Calculated properties

r2SCAN+rVV10//rev-vdW-DF2 run on CH3NC(CH3)NC* → CH2NC(CH3)NC* + H* on Ru(10-15) (remark: not checked against measurements) finished: ΔEr (each adsorbed species calculated separately) = -0.49 eV
RPBE//r2SCAN+rVV10 run on Mo(110) with 3.6×10¹⁴ Cl/cm² on its terrace, etch step *MoCl3 + *Cl → MoCl4(g) (the Mo is an adatom, and takes Cl from the terrace), in-plane supercell area: 1.12 nm2 (remark: not checked against measurements; a structure isn't fully relaxed; its electronic state is in doubt) finished: E_rxn to the adsorbed product state = -0.04 eV
ωB97M-V//r2SCAN+rVV10 run on hydroxylated α-cristobalite SiO2(101) with 4.9 single silanols per nm², reaction O-H* + BCl3 → O-BCl2* + HCl (first ligand exchange), 1.63 nm² simulation cell (remark: not checked against measurements; other bonds change too) finished: reaction energy after desorption of the gaseous product, relative to the separated reactants = -0.68 eV, reaction energy from separated reactants to adsorbed products, before desorption = -1.06 eV, ΔE_des of the gaseous product = 0.38 eV